First-principles data

* a-InGaZnO4, O atom (of a hydroxyl; neighbours Ga at 1.90 Å (which has 4 O), In at 2.25 Å (6 O); H at 0.988 Å; 0.99 Å from the defect) at interstitial H (charge -1; as a hydroxyl; nearest metals Ga at 2.4 Å, In at 2.6 Å, Ga at 2.7 Å, Zn at 2.8 Å and In at 3.3 Å): DFT (r2SCAN) (remark: such values missed their lab check; a learned potential made the glass; it may ionize in a larger cell; metals trap two of the electrons, and in HSE06 such forms are almost never as stable as charge +1) ¹⁷O NMR quadrupolar coupling parameter C_Q 6.39 MHz, quadrupolar asymmetry 0.74